Simulation summary

- Co substituting for Ru at the Σ3 (111)[1-10] symmetric tilt grain boundary in RuAl with the CsCl structure, one solute atom per 0.62 nm²: PBEsol (remark: not checked against measurements) segregation energy from a substitutional site in bulk RuAl (negative if bound) (most stable site) -0.14 eV